Computed values

| Compound | Symmetry | Case | Method | Remark | Result | measured |
|---|---|---|---|---|---|---|
| WSn3S5Se3 | Cm, monoclinic | neutral point defect W_i, 24-atom supercell | DFT (r2SCAN) | - | DOS near E_F (about ±0.4 eV) 0.303 states/eV per atom | - |
| ZnCdHgS3 | Cc | - | hybrid DFT (HSE06) | - | volume 23.6 Å³/atom | - |
| Ca3W2N6 | - | (101) film, ≈8-Å-thick layer with the outermost N substituted by P, indices in the ordered crystal's lattice basis | hybrid DFT (HSE06) | - | E_vac − E_CBM 4.14 eV | - |
| fluorite-type PtSn2 | - | point defect Lu_Pt, site fraction 1/8 | EV93 | - | DOS near E_F (about ±0.4 eV) 0.377 states/eV per atom | - |
| Nb8Fe2PdSb4 | C2 | Ti substituting for Nb, 1 in 16 | r2SCAN+SOC | - | DOS near E_F (about ±0.4 eV) 0.700 states/eV per atom | - |
| Zn2Al7 | P-31m, trigonal | point defect Ni_Zn, site fraction 1/6 | hybrid DFT (HSE06) | - | substitution energy E_sub -0.91 eV | - |
| Pd2CuSn | P4/mmm, tetragonal | neutral point defect V_Pd (next to 4 Cu, 4 Pd and 4 Sn), vs. pure elements, 32 atoms/cell | DFT (PBEsol) | - | energy of formation 1.42 eV | - |
| V2CrPd | Ama2, orthorhombic | - | DFT (r2SCAN) | doubtful | formation energy -0.07 eV/atom | - |
| (110) WFe2Al surface | P4/mmm, tetragonal | 12.1 Å slab | EAM (force field) | - | surface energy 2.02 J m⁻² | - |
| TiCoSi | P-62m, hexagonal | - | mBEEF | - | DOS near E_F (about ±0.4 eV) 0.620 states/eV per atom | - |
| (100) Cr4Fe surface | C2/m, monoclinic | 11.5 Å slab | PBEsol+DMFT | - | long-time d-shell moment in the paramagnet (maximum over sites) 1.177 Bohr magnetons; max. d-shell μ_inst 2.425 Bohr magnetons; mass enhancement m*/m 2.094 | - |
| (110) Au2Ag7Ga2 surface | C2/m, monoclinic | 4.6 Å slab | hybrid DFT (HSE06) | - | DOS near E_F (about ±0.2 eV) 0.269 states/eV per atom | - |
| Ti4VGe3 | I4/mcm, tetragonal | - | PET-OMAD-S (machine-learned potential) | - | wavenumber of the lowest-lying optical phonon at the Brillouin zone centre (negative if imaginary) 104.7 cm^-1 | - |
| TiWN | I41md | - | OFR2 | - | DOS near E_F (about ±0.4 eV) 0.553 states/eV per atom | - |
| AgMnSnSe4 | Imma | - | MS-PBEl | - | DOS near E_F (about ±0.4 eV) 0.306 states/eV per atom; spin polarisation near the Fermi level 17.02 %; largest atomic spin magnetic moment 3.399 Bohr magnetons | - |
| tetragonal BaTiO3 | - | - | DSH | - | calculated widest band gap in the vicinity of the Fermi level 4.378 eV; calculated energy separation between the highest filled and lowest empty states 4.378 eV | band gap = 3.3 eV (n-type) |
| (001) Zr6NbRh5 surface | Immm, orthorhombic | 13.7 Å slab | hybrid DFT (HSE06) | doubtful: it includes the strain energy of another functional's geometry | surface energy 1.59 J m⁻² | - |
| MgBeSi2As4 | I-4, tetragonal | - | PET-OMAD-S (machine-learned potential) | - | c44 48.37 GPa; Poisson's ratio (Voigt–Reuss–Hill average) 0.273; polycrystalline longitudinal elastic wave velocity v_l 5.533 km s⁻¹; polycrystalline transverse sound velocity 3.091 km s⁻¹; Debye characteristic temperature from elastic data 371.0 K | - |
| (100) CuGaAl surface | P4/nmm, tetragonal | 22.4 Å slab | DFT (r2SCAN) | - | DOS near E_F (about ±0.2 eV) 0.322 states/eV per atom | - |
| LiCaCl3 | R3c | neutral Ca vacancy, 40-atom cell, from the pure elements | SevenNet-l3i5 (machine-learned potential) | - | energy of formation 7.79 eV | - |
| (11-20) Hg3Zn2Te5 surface | R3m, rhombohedral | 9.0 Å slab | SevenNet-0+D3(BJ) (machine-learned potential) | - | surface energy 0.28 J m⁻² | - |
| Mg2La3In4 | C2/m, monoclinic | - | DFT (PBEsol) | - | volume 27.4 Å³/atom | - |
| (100) TiMoCu surface | P4/nmm, tetragonal | 6.2 Å slab | DFT (PBEsol) | - | surface energy 2.88 J m⁻² | - |
| KMnF3 | - | (100) film, about 9 Å thick, with Cl for the outermost F | DFT (PBEsol) | - | largest atomic spin magnetic moment 4.338 Bohr magnetons | - |
| Na2AgCl3 | Immm | (001) surface, 11.7 Å film | mBEEF | - | E_vac − E_CBM 2.29 eV | - |
| (010) Ca5MnP4 surface | Cm, monoclinic | 6.1 Å slab | PBEsol+DMFT | not the ground state | long-time d-shell moment in the paramagnet (maximum over sites) 4.649 Bohr magnetons; max. d-shell μ_inst 4.691 Bohr magnetons | - |
| Sr2OTe | Cmcm | - | SevenNet-0+D3(BJ) (machine-learned potential) | - | formation energy -2.26 eV/atom | - |
| Cd2Mg3ZnO6 | Cm, monoclinic | - | GW (G0W0@r2SCAN) | - | calculated energy band gap 2.69 eV | - |
| (110) Cs3H2F surface | I4/mmm, tetragonal | 9.2 Å slab | hybrid DFT (HSE06) | - | surface energy 0.09 J m⁻² | - |
| CrMo2CN2 | P-6m2, hexagonal | - | PET-OMat-S (machine-learned potential) | - | arithmetic mean of the Voigt and Reuss shear moduli 175.2 GPa; E_VRH 432.9 GPa; c11 521.4 GPa; c12 143.2 GPa; c13 100.1 GPa; c33 747.6 GPa | - |
| (010) Sc2FeC2 surface | C2/m, monoclinic | 9.2 Å slab | DFT (PBEsol) | - | magnetization M 0.19 μB per atom | - |
| Ti5Sn3 | P6_3/mcm, hexagonal | point defect Pb_Sn, site fraction 1/12 | DFT (PBEsol) | - | substitution energy E_sub 0.91 eV | - |